Within harmonic transition-state theory on rev-vdW-DF2, the reaction cyclo[CH(O)CHCHCHCHCH]* → C6H6* + O* on Mo(110) (remark: this method missed its lab check on barriers) is found to have a log10 of the forward rate constant in s⁻¹ (200 °C) of 11.5, a log10 of the forward rate constant in s⁻¹ (300 °C) of 11.8, a log10 of the forward rate constant in s⁻¹ (400 °C) of 12.0 and a log10 of the backward rate constant in s⁻¹ (300 °C, per site at unit coverages) of -5.5.
adsorbed CHCC on Al-terminated RuAl(100) was studied in rev-vdW-DF2, where its net Bader charge on the adsorbate equals -2.31 e, its work function change on adsorption (one adsorbate per 1.07 nm²) equals 0.57 eV and its highest harmonic wavenumber of the adsorbate equals 3021 cm-1.